DFT results

clean Si(001)-2×1 with rebonded SB steps, reaction C2H2(g) → C2H2* (addition to dangling bonds; one C atom bonds to each site) at the two atoms of the upper terrace's last dimer (bare Si and bare Si), 4.73 nm² cell by r2SCAN+rVV10 (remark: the steps were kept buckled, though a level form with spins is lower in some methods) => difference in zero-point energy between the product and the separated reactants (product minus reactants) 0.14 eV